Computed values

- FeGe2Sc2Zn4 (I4/mmm), same cell size and shape as Sc2FeAl4Ge2: GAM magnetization M 0.26 μ_B/atom
- Co2MgTa (Fm-3m): HSEsol magnetization M 0.29 μ_B/atom